LDA run on Re₃Ga (No. 225), cell parameters taken from Mn₃Ga finished: density of electronic states g(E) within roughly 0.2 eV on either side of the Fermi level = 0.695 states/eV per atom
PBEsol run on Ca₃AlN (No. 221) finished: density of electronic states g(E) within roughly 0.2 eV on either side of the Fermi level = 0.731 states/eV per atom, orientationally averaged unscreened plasma frequency = 3.506 eV, product of resistivity and electron mean free path, averaged over directions = 16.33 10⁻¹⁶ Ω m²
PBEsol run on Hf2RhAu3 (P4mm) finished: density of electronic states g(E) within roughly 0.2 eV on either side of the Fermi level = 0.450 states/eV per atom
PBEsol run on PtPdCd (No. 12) finished: density of electronic states g(E) within roughly 0.2 eV on either side of the Fermi level = 0.561 states/eV per atom, G_Hill = 53.48 GPa, VRH-averaged elastic modulus E = 145.9 GPa, Voigt-Reuss-Hill Poisson ratio ν_VRH = 0.364, polycrystalline longitudinal sound velocity = 4.167 km s⁻¹, isotropic aggregate VS = 1.928 km s⁻¹
r2SCAN run on ScPtGa (No. 194) finished: density of electronic states g(E) within roughly 0.2 eV on either side of the Fermi level = 0.378 states/eV per atom
r2SCAN run on La₃C (No. 166) finished: density of electronic states g(E) within roughly 0.2 eV on either side of the Fermi level = 1.145 states/eV per atom, mean Fermi speed = 2.700 10⁵ m/s, orientationally averaged unscreened plasma frequency = 3.298 eV, free-carrier plasma energy in the ab plane = 3.606 eV, ωp ∥ c = 2.574 eV, product of resistivity and electron mean free path, averaged over directions = 16.71 10⁻¹⁶ Ω m²
LDA run on Pt (No. 166) finished: density of electronic states g(E) within roughly 0.2 eV on either side of the Fermi level = 1.816 states/eV per atom, mean Fermi speed = 3.528 10⁵ m/s
rev-vdW-DF2 run on ordered Mg₀.₅Cd₀.₅Te (No. 123) finished: density of electronic states g(E) within roughly 0.2 eV on either side of the Fermi level = 0.359 states/eV per atom, mean Fermi speed = 3.938 10⁵ m/s
HSE06 run on ZrTaAs₂ (No. 187) finished: density of electronic states g(E) within roughly 0.2 eV on either side of the Fermi level = 0.396 states/eV per atom
AM05+U+SOC run on LuOs₂Al₂B (No. 123) finished: density of electronic states g(E) within roughly 0.2 eV on either side of the Fermi level = 0.385 states/eV per atom
PBEsol run on Ta2WRh (Fm-3m) finished: density of electronic states g(E) within roughly 0.2 eV on either side of the Fermi level = 0.906 states/eV per atom, mean Fermi speed = 3.670 10⁵ m/s, G_Hill = 102.7 GPa, VRH-averaged elastic modulus E = 272.3 GPa, elastic modulus C11 = 386.2 GPa, elastic modulus C12 = 197.5 GPa
MS-B86bl run on In₄PN₂Sb (No. 115) finished: density of electronic states g(E) within roughly 0.2 eV on either side of the Fermi level = 0.244 states/eV per atom
LDA run on HfNbRu₂N₄ (No. 156) finished: density of electronic states g(E) within roughly 0.2 eV on either side of the Fermi level = 0.380 states/eV per atom
r²SCAN-L run on Ni₂AuGa (No. 123), (001) in-plane biaxial strain of +1.2% finished: density of electronic states g(E) within roughly 0.2 eV on either side of the Fermi level = 0.424 states/eV per atom, mean Fermi speed = 2.395 10⁵ m/s, strain energy per atom = 1.096 meV per atom, avg. in-plane stress (+ = tension) = 1.965 GPa
PBEsol run on VNi6Bi (P4/mmm) (remark: doubtful: the average over energy may be far from the value at the Fermi level itself, and can even change the other way) finished: density of electronic states g(E) within roughly 0.2 eV on either side of the Fermi level = 0.824 states/eV per atom
TPSS run on MoIr3 (P63/mmc), +1.5% biaxial strain in the (0001) plane finished: density of electronic states g(E) within roughly 0.2 eV on either side of the Fermi level = 0.624 states/eV per atom